Task: estimate the PBEsol result for KTa2Se4 [Pm].
Answer: density 6.83 g/cm³, energy above competing phases 96 meV/atom and states at Fermi level 0.51 per eV per atom